Calculated properties

| Crystal | Symmetry | Functional | Mean Bader basin volume (Ba) [Å³] | Mean Bader basin volume (Zn) [Å³] | Mean Bader basin volume (H) [Å³] |
|---|---|---|---|---|---|
| ZnBaH4 | I4_1/amd, tetragonal | r2SCAN | 26.6 | 16.6 | 10.1 |